{"compound": "RbPdO6Br", "space_group": "P312", "method": "DFT-PBEsol", "lowest optical phonon frequency at Γ (imaginary shown as negative) [cm⁻¹]": 68.70, "ε_∞ (isotropic average)": 5.060, "static refractive index n(0) averaged over directions": 2.249}
{"compound": "Cu5Ge", "space_group": "R32", "system": "+1.6% biaxial strain in the (0001) plane", "method": "DFT-r2SCAN", "lowest optical phonon frequency at Γ (imaginary shown as negative) [cm⁻¹]": 108.6}
{"compound": "Pb5Sn3Se8", "space_group": "R-3m", "method": "DFT-PBEsol", "lowest optical phonon frequency at Γ (imaginary shown as negative) [cm⁻¹]": 35.31}
{"compound": "Eu2O2Se", "space_group": "P-3m1", "method": "SevenNet-l3i5 (machine-learned potential)", "lowest optical phonon frequency at Γ (imaginary shown as negative) [cm⁻¹]": 88.66}
{"compound": "PoCl", "space_group": "C2/m", "system": "+2.25% biaxial strain in the (001) plane, other dimensions held", "method": "DFT (LDA)", "remark": "doubtful: it relaxed to a cell whose proportions differ from the given one's by over 8%", "lowest optical phonon frequency at Γ (imaginary shown as negative) [cm⁻¹]": 34.38}
{"compound": "Sn3PbSi2", "space_group": "Imm2", "system": "+1.2% biaxial strain in the (100) plane", "method": "DFT-PBEsol", "lowest optical phonon frequency at Γ (imaginary shown as negative) [cm⁻¹]": 30.19}
{"compound": "ordered CaHf0.5Zr0.5Sb2", "space_group": "P2/m", "method": "DFT-HSE06", "lowest optical phonon frequency at Γ (imaginary shown as negative) [cm⁻¹]": 57.39}
{"compound": "LuAl2Ga2N5", "space_group": "R3m", "method": "DFT-r2SCAN", "lowest optical phonon frequency at Γ (imaginary shown as negative) [cm⁻¹]": 46.15, "ε_∞ (isotropic average)": 5.405, "static refractive index n(0) averaged over directions": 2.325, "Δn (n_e − n_o)": -0.110}
{"compound": "ordered Hf0.5Ti0.5O2", "space_group": "I41md", "system": "+1.2% uniaxial strain along [001]", "method": "DFT-r2SCAN", "lowest optical phonon frequency at Γ (imaginary shown as negative) [cm⁻¹]": 35.06}
{"compound": "Cs2NaTa3O9", "space_group": "P-3m1", "method": "r²SCAN+D3(BJ)-ATM", "lowest optical phonon frequency at Γ (imaginary shown as negative) [cm⁻¹]": -185.2, "ε_∞ (isotropic average)": 5.367, "static refractive index n(0) averaged over directions": 2.317, "Δn (n_e − n_o)": -0.007}
{"compound": "HfRuI6", "space_group": "P-31m", "system": "+1.5% biaxial strain in the (0001) plane, other dimensions held", "method": "HSE06+D3", "lowest optical phonon frequency at Γ (imaginary shown as negative) [cm⁻¹]": -33.03}
{"compound": "Mn4Zn3GaGe4", "space_group": "Amm2", "method": "DFT-PBEsol", "lowest optical phonon frequency at Γ (imaginary shown as negative) [cm⁻¹]": 90.07}
{"compound": "Lu5ScWO12", "space_group": "P1", "method": "PET-OMAD-S (machine-learned potential)", "lowest optical phonon frequency at Γ (imaginary shown as negative) [cm⁻¹]": 68.11}
{"compound": "PdAgC2", "space_group": "P63/mmc", "method": "DFT-PBEsol", "lowest optical phonon frequency at Γ (imaginary shown as negative) [cm⁻¹]": 38.15}
{"compound": "RuCuAl2", "space_group": "Fm-3m", "method": "DFT-HSE06", "lowest optical phonon frequency at Γ (imaginary shown as negative) [cm⁻¹]": 153.9}
{"compound": "Hf2NbPt", "space_group": "Fm-3m", "method": "DFT-PBEsol", "lowest optical phonon frequency at Γ (imaginary shown as negative) [cm⁻¹]": 132.6, "electron-phonon coupling constant λ": 0.461, "300 K electron mean free path [nm]": 4.293}
{"compound": "Li3BN2", "space_group": "P42/mnm", "method": "DFT (LDA)", "lowest optical phonon frequency at Γ (imaginary shown as negative) [cm⁻¹]": 96.81}
{"compound": "Ni3C", "space_group": "R-3c", "system": "+1% uniaxial strain along [11-20]", "method": "DFT-PBEsol", "lowest optical phonon frequency at Γ (imaginary shown as negative) [cm⁻¹]": 134.7}
{"compound": "Sn2GeSe3", "space_group": "P3m1", "system": "+1.6% biaxial strain in the (11-20) plane", "method": "DFT-r2SCAN", "lowest optical phonon frequency at Γ (imaginary shown as negative) [cm⁻¹]": 38.74}
{"compound": "PdGeS4", "space_group": "P2/m", "system": "at 8 GPa", "method": "vdW-DF-C09", "lowest optical phonon frequency at Γ (imaginary shown as negative) [cm⁻¹]": 121.1}
{"compound": "Fr2MoCuI6", "space_group": "Fm-3m", "system": "at 1 GPa", "method": "DFT-PBEsol", "remark": "not the ground state", "lowest optical phonon frequency at Γ (imaginary shown as negative) [cm⁻¹]": 15.90}
{"compound": "Lu2Mn3NiGe4", "space_group": "C222", "method": "DFT-PBEsol", "lowest optical phonon frequency at Γ (imaginary shown as negative) [cm⁻¹]": 68.22}
{"compound": "BeZn4SeTe4", "space_group": "Imm2", "system": "+1.5% biaxial strain in the (100) plane", "method": "DFT-PBEsol", "lowest optical phonon frequency at Γ (imaginary shown as negative) [cm⁻¹]": 44.22}
{"compound": "Nb4CuSn", "space_group": "I422", "method": "SevenNet-0 (machine-learned potential)", "lowest optical phonon frequency at Γ (imaginary shown as negative) [cm⁻¹]": 71.45}